First-principles data

| compound | symmetry | system | theory | remark | substitution energy E_sub [eV] |
|---|---|---|---|---|---|
| SrTiVO5 | C2/c, no. 15 | Rb_Sr, sublattice concentration 1/4 | r2SCAN+D3(BJ)-ATM | doubtful: it includes the strain energy of another functional's geometry | 2.6 |
| LaRhSn5 | P4/mmm | Ga substituting for Sn (11-fold site), 1 in 20 | PET-OMat-S (machine-learned potential) | - | -0.1 |
| ordered PtSSe0.75Te0.25 | Pm, no. 6 | Cl_S (site 3 of 4), sublattice concentration 1/8 | HSE06+D3(BJ) | - | 1.0 |
| Ca3Ni2Zn2Sb4 | P-3m1, no. 164 | Al_Zn, sublattice concentration 1/6 | PET-MAD-S 1.6 (machine-learned potential) | - | -0.1 |
| ordered Mg2Si0.25Sn0.75 | Pm-3m, no. 221 | Ga_Sn, sublattice concentration 1/6 | PET-OMat-S+D3(BJ) (machine-learned potential) | - | 0.3 |
| Sr3ScRhO6 | R-3c, no. 167 | In_Sr, sublattice concentration 1/12 | DFT (r2SCAN) | - | 5.1 |
| CsCl-type MnPd | - | Fe_Mn, sublattice concentration 1/16 | DFT (PBEsol) | - | 0.5 |
| AlB2-type yttrium diboride | P6/mmm, no. 191 | Cr_Y, sublattice concentration 1/8 | DFT (r2SCAN) | - | 1.6 |
| Mo2CrMn3 | R-3m, no. 166 | vanadium-on-chromium substitution, sublattice concentration 1/4 | DFT (PBEsol) | - | -0.2 |
| Pd3NiSe8 | C2/m | S substituting for Se (site 2 of 3), 1 in 24 | PET-OMAD-S (machine-learned potential) | doubtful: it includes the strain energy of another functional's geometry | 0.1 |
| Ga6PAs5 | Pm, no. 6 | Bi_As (site 3 of 5), sublattice concentration 1/10 | PET-OMat-S (machine-learned potential) | - | 1.3 |
| Na2ZrGe2O7 | P-1, no. 2 | F_O (site 4 of 7), sublattice concentration 1/14 | hybrid DFT (HSE06) | - | 0.7 |
| Ca2Ir3PtSi4 | C222 | Al substituting for Si (site 2 of 3), 1 in 12 | hybrid DFT (HSE06) | - | -0.1 |
| MoVSe4 | Pmma | Bi substituting for Se (next to 1 Mo and 2 V), 1 in 16 | rVV10 | - | 1.6 |
| Mg2Sc3Cu | P4/mmm, no. 123 | Ag_Mg, sublattice concentration 1/8 | r2SCAN+SOC | doubtful: it includes the strain energy of another functional's geometry | -0.3 |
| Ni4Cu3Zn | I4/mmm, no. 139 | Ga_Zn, sublattice concentration 1/4 | DFT (PBEsol) | - | -0.9 |